DFT results

We ran transition-state theory on HSE06-D3(BJ)//r²SCAN+rVV10 with a ωB97M-V cluster correction on the reaction O-Al(OMe)2* + H2O → O-Al(OH)(OMe)* + MeOH (co-reactant's ligand exchange; following O-H* + Al(OMe)3 → O-Al(OMe)2* + MeOH; the grafted Al is bonded to one O and one OH of the surface) on α-cristobalite SiO2(101) with 4.9 single silanols per nm² (1.63 nm² cell) (remark: r2SCAN+rVV10 missed its lab check on barriers; the products lie above the transition state) and found that its common logarithm of the reaction rate in s⁻¹ per open site under 1 Torr of reactant gas at 400 °C is 4.9, its log10 surface reaction rate constant (s⁻¹, from the adsorbed state, 100 °C) is 7.2, its log10 surface reaction rate constant (s⁻¹, from the adsorbed state, 200 °C) is 8.2, its log10 surface reaction rate constant (s⁻¹, from the adsorbed state, 300 °C) is 8.8 and its log10 surface reaction rate constant (s⁻¹, from the adsorbed state, 400 °C) is 9.2.